{"formula": "HfTi3O8", "sg": "Cm", "case": "+2% biaxial strain in the (001) plane", "xc": "PBEsol", "hole conductivity effective mass (directional harmonic mean) [m0]": 2.305, "strain energy per atom [meV/atom]": 7.538, "half-trace of the in-plane stress tensor (compression negative) [GPa]": 5.201}
{"formula": "ZnAl2O4 spinel", "xc": "PBEsol", "remark": "doubtful", "hole conductivity effective mass (directional harmonic mean) [m0]": 0.882}
{"formula": "orthorhombic K2CdSiTe4", "sg": "Fmm2", "case": "+0.75% biaxial strain in the (010) plane", "xc": "r2SCAN", "hole conductivity effective mass (directional harmonic mean) [m0]": 0.648, "strain energy per atom [meV/atom]": 0.530, "half-trace of the in-plane stress tensor (compression negative) [GPa]": 0.328}
{"formula": "GaAl2B2As5", "sg": "R3m", "xc": "N12", "hole conductivity effective mass (directional harmonic mean) [m0]": 0.180}
{"formula": "triclinic C16H4F6P2Se2", "sg": "P-1", "xc": "rVV10", "remark": "doubtful: the cell isn't fully relaxed", "hole conductivity effective mass (directional harmonic mean) [m0]": 2.318}
{"formula": "trigonal InAl3As2P2", "sg": "P3m1", "case": "-0.5% uniaxial strain along [11-20]", "xc": "OFR2", "hole conductivity effective mass (directional harmonic mean) [m0]": 0.354, "strain energy per atom [meV/atom]": 0.226, "uniaxial normal stress (compression negative) [GPa]": -0.540}
{"formula": "CsAlS2", "sg": "C2/c", "xc": "GLLB-SC", "hole conductivity effective mass (directional harmonic mean) [m0]": 2.342}
{"formula": "monoclinic CdAsP", "sg": "C2", "xc": "BEEF-vdW", "remark": "doubtful", "hole conductivity effective mass (directional harmonic mean) [m0]": 0.707}